Calculated properties

With MACE-MPA-0 (machine-learned potential), we obtain for Al5C6Nb in C2/m a Debye characteristic temperature from elastic data of 601.0 K.

With SevenNet-0 (machine-learned potential), we obtain for HfLi3Na5O6 in R3 a Debye characteristic temperature from elastic data of 442.6 K.

With MACE-MPA-0+D3(BJ) (machine-learned potential), we obtain for As2In3P in Cmc21 a Debye characteristic temperature from elastic data of 239.9 K.

Calculations on HfO4W in Cmmm with PBE yield a Debye characteristic temperature from elastic data of 424.2 K.

With PET-OMAD-S (machine-learned potential), we obtain for AsIn4P2Sb in Cm a Debye characteristic temperature from elastic data of 236.8 K.

Calculations on AlGaInLuO6 in Cm with SevenNet-0 (machine-learned potential) yield a Debye characteristic temperature from elastic data of 422.8 K.

With MACE-MPA-0+D3(BJ) (machine-learned potential), we obtain for Cd2O7P2 in C2/m a Debye characteristic temperature from elastic data of 414.0 K.

With PBEsol, we obtain for CaHfO6PbTi in Pm a Debye characteristic temperature from elastic data of 360.6 K.

With r²SCAN, we obtain for ordered Zn0.25Cd0.75O in P-43m a Debye characteristic temperature from elastic data of 242.7 K.

Calculations on Cl6LaY in P-6 with PBEsol yield a Debye characteristic temperature from elastic data of 266.4 K.

With GFN1-xTB (tight binding), we obtain for GeHfN8Si4 in P1 a Debye characteristic temperature from elastic data of 491.6 K.

Calculations on Cd2SeS in P-4m2 with PBE yield a Debye characteristic temperature from elastic data of 199.5 K.

With PBE, we obtain for Sn3Si in P-4m2 a Debye characteristic temperature from elastic data of 238.8 K.

With MACE-MPA-0 (machine-learned potential), we obtain for C2CaO6Sr in R-3 a Debye characteristic temperature from elastic data of 417.8 K.

With PBE+D3, we obtain for GaLiSSe in Cm a Debye characteristic temperature from elastic data of 264.9 K.

Calculations on ordered Sn0.25Si0.75 in Fmm2 with PBEsol yield a Debye characteristic temperature from elastic data of 366.3 K.

With PET-OMat-S (machine-learned potential), we obtain for Cd2Mg5Se7 in Immm a Debye characteristic temperature from elastic data of 324.2 K.

With PBE, we obtain for ordered In0.5Ga0.5N in Cm a Debye characteristic temperature from elastic data of 464.4 K.

With PBEsol, we obtain for CSiTi2 in Pmc21 a Debye characteristic temperature from elastic data of 771.9 K.

With PBEsol, we obtain for CuInSTe in R3m a Debye characteristic temperature from elastic data of 180.8 K.

With MACE-MPA-0 (machine-learned potential), we obtain for GeO8Si2Ti in C2 a Debye characteristic temperature from elastic data of 410.7 K.

Calculations on GeO16Si4Sn2Zr in Fmmm with MACE-MPA-0 (machine-learned potential) yield a Debye characteristic temperature from elastic data of 715.9 K.

Calculations on Cl5Cu2Li3 in C2/m with MACE-MPA-0 (machine-learned potential) yield a Debye characteristic temperature from elastic data of 225.5 K.

Calculations on In3PSb2 in I-4m2 with r²SCAN yield a Debye characteristic temperature from elastic data of 221.1 K.